Computed values

adsorbed Hf monomer on TiN(111) precovered with one monolayer of O in the positions of the next N atoms by r2SCAN+rVV10 (remark: an idealized termination) -> d<sub>min</sub>(adatom–O) at the lowest-energy adsorption site 1.96 Å, perpendicular height over the clean surface's highest atom, in the most favorable site 1.22 Å, Bader charge at the most stable site 1.90 e, magnitude of the Hirshfeld atomic spin population N↑ − N↓ of the adatom at the minimum-energy site 0.76 Bohr magnetons